Formula; System; Functional; Remark; Reactive adsorption energy from the gas (negative if exothermic) [eV]
ZrCp(NMe2)3 adsorbed on bare rutile TiO2(110); coverage 0.87 per nm², reacted: split into ZrC9H17N2 (on O and Ti) and C2H6N (on Ti), 1 Zr-N bond opened; RPBE-D3//r²SCAN+rVV10; "not checked against measurements; depends on the slab's thickness; other products may be lower"; -3.60
SiH3Cl on the bare copper (111) surface; coverage 1.14 per nm², reacted: split into SiH2Cl (on Cu) and H (on Cu), 1 Si-H bond opened; RPBE; "the same calculation in r2SCAN+rVV10 missed its lab check; other products may be lower"; -0.13
B2H6 adsorbed on bare Mo(110); coverage 0.89 per nm², reacted: split into B2H5 (on Mo) and H (on Mo), 2 B-H bonds opened; rev-vdW-DF2; the same calculation in r2SCAN+rVV10 missed its lab check; -3.43
silylating agent trimethylchlorosilane adsorbed on unpassivated titanium (0001); coverage 0.84 per nm², reacted: split into SiC3H7 (on Ti), 2 × H (on Ti) and Cl (on Ti), 1 Si-Cl and 2 C-H bonds opened; rev-vdW-DF2; "the same calculation in r2SCAN+rVV10 missed its lab check; the program warned about an electronic state; other products may be lower"; -5.39
NiCp2 adsorbed on bare TiN(100); coverage 0.86 per nm², reacted: split into NiC5H5 (on N) and C5H5 (on Ti), 5 Ni-C bonds opened; r²SCAN+rVV10; "this method missed its lab check; other products may be lower"; -2.32
ClF3 on Ge(100)-(2×1) with each dimer atom capped by a single Cl; coverage 0.78 per nm², reacted: split into Cl (on Ge) and 3 × F (on Ge), 3 Cl-F bonds opened; HSE06-D3//r²SCAN+rVV10; "not checked against measurements; other products may be lower"; -7.40
2,2,6,6-tetramethyl-3,5-heptanedione (enol) adsorbed on Si(100)-(2×1), with one H on each dimer atom; coverage 0.42 per nm², reacted: C11H21O2 (with H from the surface, on Si); r²SCAN+rVV10; "not checked against measurements; other products may be lower"; -1.30
AlMeCl2 adsorbed on bare W(110); coverage 0.88 per nm², reacted: split into AlCH3 (on W) and 2 × Cl (on W), 2 Al-Cl bonds opened; vdW-DF2; "the same calculation in r2SCAN+rVV10 missed its lab check; counts from the monomer, though the vapour can be largely dimers; other products may be lower"; -1.92
Hf(OMe)4 adsorbed on amorphous SiO2 with 2.1 OSiMe3 and 2.1 OH per nm²; coverage 0.69 per nm², reacted: HfC4H13O4 (with H from the surface, on O); r²SCAN+rVV10; "not checked against measurements; one small patch, and a learned potential made the glass; counts from the monomer, though the vapour can be largely dimers; the surface is metastable, as it has a lower form; other products may be lower"; -1.61
SiH4 on the bare nickel (100) surface; coverage 1.04 per nm², reacted: split into SiH (on Ni) and 3 × H (on Ni), 3 Si-H bonds opened; RPBE; the same calculation in r2SCAN+rVV10 missed its lab check; -2.31
MoF6 adsorbed on a bare CoSi2(111) slab with a Si-Co-Si surface trilayer; coverage 0.91 per nm², reacted: split into MoF4 (on Co and Si) and 2 × F (on Si), 2 Mo-F bonds opened; rev-vdW-DF2; "not checked against measurements; other products may be lower"; -2.73
SiCl4 on the bare ruthenium (0001) surface; coverage 0.99 per nm², reacted: split into SiCl3 (on Ru) and Cl (on Ru), 1 Si-Cl bond opened; rev-vdW-DF2; "the same calculation in r2SCAN+rVV10 missed its lab check; other products may be lower"; -3.04